First-principles data

formula, symmetry, functional, remark, energy of mixing from La3Pt4Zn4 and La3Pt4Cd4 in the Immm structure [meV/atom]
La3Pt4ZnCd3, No. 8, vdW-DF-cx, doubtful: it includes the strain energy of another functional's geometry, 3.587